{"formula": "iridium (Ir)", "sg": "No. 225", "case": "bound vacancy–bromine pair, vacancies in equilibrium, under 1 bar each of HBr and H2, if no compound forms", "xc": "RPBE on rescaled r²SCAN geometries", "remark": "not checked against measurements", "log₁₀ solubility of Br (Br/host atomic ratio) at 100 °C": -75.0, "log₁₀ solubility of Br (Br/host atomic ratio) at 400 °C": -43.2, "log₁₀ solubility of Br (Br/host atomic ratio) at 800 °C": -28.4}
{"formula": "low-cristobalite SiO2(101) (single-silanol coverage: 4.9 nm⁻²)", "case": "band of the Hf-Cl stretch of Cl bonded to Hf (one mode per cell) at the reacting site after the step Hf-O-H* + HfCl4 → Hf-O-HfCl3* + HCl (earlier: HfCl4 binds at O-H and loses Cl as HCl, then H2O replaces the grafted group's Cl with OH, releasing HCl (three times)), 1.6 nm² cell", "xc": "rev-vdW-DF2", "remark": "the product may have lower forms", "d_avg of the bonds involved in the stretching mode [angstrom]": 2.395}
{"formula": "interstitial N2 in a-InGaZnO4 (cooling rate 270 K/ps)", "case": "at a site beside a void where it rests at charge 0 as an N2 molecule, with N bonded to no metal, and N bonded to no metal, Fermi level at the conduction band minimum, against N2 gas", "xc": "DFT-r2SCAN", "remark": "a learned potential made the glass; not checked against measurements; without dispersion; one site in one model", "E^f (q = 0) [eV]": 0.47}
{"formula": "HfZrO4", "sg": "Pc", "case": "N on O's site next to Si on Hf's site, an ordered alloy, in its lowest form at each charge", "xc": "DFT-HSE06", "remark": "the supercell may bias an open shell's anisotropy; its two charges lie on unlike sites or axes; a charge isn't stable at this strain; not checked against measurements", "ε(+3/+2) − E_VBM at ΔV/V = -1.5% (hydrostatic) [eV]": 2.263, "CTL (+3/+2) referenced to the valence band edge at -1% strain, uniaxial loading along [100] [eV]": 2.254}
{"formula": "Si–O bond cleavage in Si(OSiH3)(OH)2-OSiH3 (a cluster model of SiO2) by HCl in aqueous solution", "case": "3 further explicit waters, etchant at 1 mol/L, its parts already together, an alternative to the lowest path found, direct path with no adduct", "xc": "r²SCAN-D4/SMD//B3LYP-D4", "remark": "this method missed its lab check", "maximum Gibbs energy rise from the reactants or any minimum to a later transition state at 25 °C [kJ/mol]": 97.7}
{"formula": "gas-phase dissociation AlCl2(NMe3)⁻ → AlCl(NMe3) + Cl⁻", "xc": "ωB97M-V//ωB97X-D3(BJ)", "remark": "not checked against measurements", "dissociation energy at 0 K [eV]": 1.47}
{"formula": "gas-phase reaction Cu(nacnac)(C2H4) → Cu(nacnac) + C2H4", "case": "nacnac: N,N'-dimethyl-2,4-pentanediiminato", "xc": "a collision-limit estimate on ωB97M-V//PBE0-D3(BJ)", "remark": "not checked against measurements", "log10 of an upper bound on the high-pressure rate constant in s⁻¹ at 200 °C": 4.7, "log10 of an upper bound on the high-pressure rate constant in s⁻¹ at 300 °C": 7.1, "log10 of an upper bound on the high-pressure rate constant in s⁻¹ at 400 °C": 8.8}
{"formula": "NO adsorbed on Si-terminated PtSi(011) (axes b < a < c)", "xc": "optB88-vdW//rev-vdW-DF2", "remark": "the same calculation in rev-vdW-DF2 missed its lab check", "E_ad (negative = bound) [eV]": -1.41, "ΔE_f (vs. NH3(g), H2O(g), H2(g)) [eV]": 2.69}
{"formula": "unsupported MgO(100) film (NaCl structure, Fm-3m, 8 cation layers)", "case": "2×2 cell, with 1 H2O taken up on each face per 35 Å² cell", "xc": "LDA on r²SCAN+rVV10 geometries", "remark": "not checked against measurements; sensitive to the arrangement of H", "magnitude of the vacuum potential step across the slab [eV]": 0.00}
{"formula": "amorphous Si3N4 with 4.3 NH2 and 4.3 NH per nm²", "case": "etch step (*N)2(*NH)SiF + H2O(g) → (*N)(*NH)SiF(OH) + *NH (H2O breaking the Si-N back bond (to *N)), at the Si that starts bonded to F at 1.61, N at 1.70, N at 1.78 and N at 1.82 Å, whose 1.82 Å bond breaks, 1.16 nm² cell", "xc": "transition-state theory on HSE06-D3(BJ)//r²SCAN+rVV10", "remark": "r2SCAN+rVV10 missed its lab check on barriers; its edge-sharing tetrahedra may be unusually reactive; one patch of a glass that a learned potential made; one site of one small amorphous model; the surface is metastable, as it has a lower form", "log10(r/s⁻¹) for barrier crossing per vacant site from the gas at 1 Torr and 250 °C": -6.3, "log10(r/s⁻¹) for barrier crossing per vacant site from the gas at 1 Torr and 600 °C": -3.2, "log₁₀ of the surface reaction rate constant k (s⁻¹) from the adsorbed state at 25 °C": -12.9, "log₁₀ of the surface reaction rate constant k (s⁻¹) from the adsorbed state at 250 °C": -2.5, "log₁₀ of the surface reaction rate constant k (s⁻¹) from the adsorbed state at 600 °C": 3.0}
{"formula": "the gas-phase addition MoO2Cl2 + H2 → MoH(O)(OH)Cl2", "xc": "PW6B95-D3(BJ)//ωB97X-D3(BJ)", "remark": "not checked against measurements", "Δ‡H at 298 K (singlet PES, referenced to separated reactants) [kJ/mol]": 175.8}
{"formula": "pristine Ru(0001)", "case": "C atom (bonded to H, 2 C and Mg; one of 2 alike) of intact adsorbed MgCp2, coverage 0.99 per nm²", "xc": "r²SCAN ΔSCF on r²SCAN+rVV10 geometries", "remark": "its lab check passed, but had no case like this; partly dissociated, with a bond stretched by over 18%", "binding energy E_b of the carbon 1s level with respect to the Fermi energy after calibration to one experimental line [eV]": 284.41}